First-principles data

DFT (PBEsol) predicts that α-GeTe [R3m] (ε_biax = +1.6% in the (11-20) plane, all other strains zero) has a lowest optical phonon at the zone centre (negative if imaginary) of 78.40 cm⁻¹.
PBEsol+U gives rutile TiO2 [P42/mnm] (remark: doubtful) a mean electron effective mass of 0.90 electron masses. As measured, TiO2 (anatase, I41/amd) has an electron mass of 1 m_e (approximate).
vdW-DF-C09 predicts that Sn2Ni2Cu3Ag [Pmm2] has a density of states within about 0.2 eV of the Fermi level of 0.455 states/eV per atom.
PET-OMat-S (machine-learned potential) gives GaPtRuMn [F-43m] a formation energy of -0.37 eV per atom.
HSE06 hybrid DFT gives RuTiCa2O6 [I4/m] (using the Sr2TiRuO6 cell parameters) a largest spin moment on one atom of 1.199 μB.
DFT (PBEsol) predicts that BiNi2Y5 [I4/mcm] has a volume of 24.1 Å³ per atom.
DFT (PBE) gives ZnCuH4 [Cmmm] a volume of 9.0 Å³ per atom.
DFT (PBE) predicts that ordered MoSe1.5Te0.5 [P3m1] ((0001) biaxial strain, ε = -2.4%) has a hole mass (harmonic mean over directions) of 1.873 m_e.
DFT (PBE) predicts that Sn2NCl [R-3m] has a volume of 20.9 Å³ per atom.
DFT-LDA predicts that Al7Ga2P3As6 [Cm] (-4.5% uniaxial strain along [100], other dimensions held) has a mean electron effective mass of 0.33 electron masses.
MACE-MPA-0 (machine-learned potential) predicts that ordered Sn0.75Si0.25C [Amm2] (chemically ordered, Imm2) has a volume of 14.8 Å³ per atom.
DFT (PBEsol) gives AlScMgO4 [R3m] (-1.6% uniaxial deformation along [11-20]) a lattice constant a of 3.243 Å, a lattice constant c of 24.95 Å, a density of 3.553 g/cm³, a mean distance to the nearest neighbour of 1.927 Å, a shortest distance from Mg to its first shell of neighbours of 1.944 Å and a longest distance from Mg to its first shell of neighbours of 1.978 Å.